Simulation summary

Within r2SCAN+rVV10 shifted to the HSE06 gap, C2H5N11O2 [P-1] is found to have a photon energy hν at the 1 per micron onset of direct absorption of 3.30 eV, a calculated optical absorption onset relative to E_g of 0.01 eV, a photon energy hν at the 10 per micron onset of direct absorption of 4.83 eV, a direct absorption coefficient at 589 nm of 0.00 per μm and a η_max of an ideal 0.5 μm thick solar cell (direct transitions only) of 1.5 %.